At the LAK on r²SCAN geometries level, an O atom (bonded to 1 In and 2 Ga; 1.66 Å from the defect) at interstitial H (charge -1; as a hydroxyl; nearest metals Zn at 2.4 Å, Ga at 2.4 Å, Ga at 2.5 Å, Ga at 2.6 Å and In at 2.7 Å) in InGaZnO$_{4}$ in a low-density amorphous state at 5.53 g/cm³ (remark: such values missed their lab check; a learned potential made the glass; metals trap two of the electrons, and in HSE06 such forms are almost never as stable as charge +1; includes a lasting rearrangement of the glass) shows a C_Q(¹⁷O) of 4.71 MHz.

According to r²SCAN with semicore states, an O atom (bonded to 1 Ga and 2 Zn at 1.83 to 1.93 Å) in amorphous Ga-Zn oxide (Ga:Zn = 2:1) (defect-free, quenched sample 2) (remark: such values missed their lab check; a learned potential made the glass) has a C_Q(¹⁷O) of 5.79 MHz.